Computed values

Mo4S5Se3 (Pm), -2.4% biaxial strain in the (001) plane by PET-OMAD-S+D3(BJ) (machine-learned potential) => energy relative to the unstrained cell 17.47 meV/atom, mean in-plane stress, positive in tension -7.008 GPa
La2PdSi6 (Amm2) by PET-OMat-S (machine-learned potential) (remark: without LO-TO splitting) => top optical phonon 439 cm-1
trigonal ordered Ga₀.₅Al₀.₅N (P3m1), +1.6% biaxial strain parallel to (0001) by PET-MAD-S 1.6+D3(BJ) (machine-learned potential) => volume 11 Å³/atom
orthorhombic Na₂Te₃ (Cmce) by PBEsol => hole mass (harmonic mean over directions) 0.419 m_e